Computed values

PtCo3Si4 (Amm2), Co-site Au (Au_Co) (12-fold site), 1 out of 12 by PBEsol => a 3.230 Å, unit cell dimension b 6.193 Å, c-axis lattice parameter 9.682 Å, mean dopant–neighbour distance over the 12 closest atoms 2.738 Å, relative change in mean atomic volume 3.024 %
Mo2Se3Te (P3m1), neutral H interstitial (H_i), 24-site supercell, all Δμ = 0 relative to the elemental phases by LDA (remark: doubtful: it includes the strain energy of another functional's geometry) => E_form 0.78 eV
HfTiO4(110) surface (Pmc2_1), d_slab = 7.1 Å by SevenNet-0 (machine-learned potential) (remark: doubtful) => surface formation energy 0.44 J m⁻²
LiCuBr2(100) surface (Pmn2_1), d_slab = 8.0 Å by PBEsol => calculated min. direct gap 2.093 eV
HfTiSiGeO8 (I-4m2) by PBE => bulk modulus 209 GPa
MgZn5O6 (C2), (100) surface, 9.7 Å film by PBEsol => E_vac − E_CBM 4.69 eV
beta-GaTe by PBE+D3(BJ) => E_f -0.30 eV/atom [experiment: GaTe (C2/m): formation enthalpy -78 kJ/mol (298 K, calorimetry)]
HfPtSe3Te (Pm), two-dimensional crystal, 1 layer thick by PET-MAD-S 1.6 (machine-learned potential) (remark: doubtful: it includes the strain energy of another functional's geometry) => E_f -0.82 eV/atom